Simulation summary

crystal, system, theory, remark, "ω_max of the defect (harmonic, host fixed) [cm-1]", Bader charge of that F [e]
substitutional F at the O site in amorphous InGaZnO₄ quenched at 3 K/ps, "charge -1, as a fluoride ion, with two electrons trapped near it, with F bonded to Ga at 2.15 Å, In at 2.34 Å, In at 2.35 Å", r²SCAN, a learned potential made the glass, 287, -0.82